DFT results

[PBE+D3] eta′-Cu6Sn5: formation enthalpy = -0.01 eV atom⁻¹; vs experiment: formation enthalpy -77.4 kJ/mol (η', 298 K)